{"compound": "Ag2BaCa2In2", "space_group": "No. 166", "method": "r2SCAN", "avg. Bader charge (Ba) [e]": 1.29, "avg. Bader charge (Ca) [e]": 1.30, "avg. Bader charge (Ag) [e]": -0.89, "avg. Bader charge (In) [e]": -1.05}
{"compound": "F2KRb", "space_group": "No. 166", "method": "r2SCAN", "me* [m_0]": 0.51}
{"compound": "Co4Fe", "space_group": "No. 12", "method": "r2SCAN", "d ln μ/d ln V of the magnetic moment μ": 0.43, "B [GPa]": 202}
{"compound": "In2IrMg", "space_group": "No. 63", "method": "r2SCAN", "Ir-5d N(EF) per eV per Ir atom": 0.39, "In-5s N(EF) per eV per In atom": 0.046, "In-5p N(EF) per eV per In atom": 0.35}
{"compound": "Ni5Si2Sr", "space_group": "No. 71", "method": "r2SCAN", "resistivity–mean free path product along the worst axis [×10⁻¹⁶ Ω m²]": 21.6}
{"compound": "Mn2O12Rb2S3 langbeinite", "method": "r2SCAN+U shifted to the HSE06 gap", "long-wavelength limit of the optical refractive index n∞": 1.61, "high-frequency relative permittivity": 2.60, "optical constant n at 589 nm": 1.63, "Vd": 73, "optical absorption edge at 1 μm⁻¹ (direct transitions only) [eV]": 6.57, "calculated excess of the optical onset over the energy gap [eV]": 0.33, "experimental value": "refractive index 1.6 (at 450-650 nm)"}
{"compound": "FeNpO5Sr", "space_group": "No. 15", "method": "r2SCAN+U", "avg. Bader charge (Sr) [e]": 1.66, "avg. Bader charge (Fe) [e]": 1.45, "avg. Bader charge (Np) [e]": 2.83, "avg. Bader charge (O) [e]": -1.19}
{"compound": "Mn3O10Zn", "space_group": "No. 1", "method": "r2SCAN+U+rVV10", "shear elastic modulus [GPa]": 26.8, "modulus of elasticity [GPa]": 66.5, "Poisson's ratio": 0.24, "D_calc [g/cm³]": 3.64, "B [GPa]": 21.2, "A^U": 23}